a fit to the RPA's screening (on r2SCAN's bands) gives LiGe6(BF4)N6F6 in #147 a range-separation parameter μ of 1.28 Å⁻¹.

r2SCAN+U gives vanadyl molybdate in #12 a ΔHf of -2.13 eV atom⁻¹.

Experiment gives AlP (zincblende, F-43m) a band gap of 2.4 eV (indirect). an optimally tuned hybrid gives AlP in P2/m a calculated energy gap of 2.29 eV.

PBEsol gives AcNiGe in #129 a ΔHf of -0.62 eV atom⁻¹.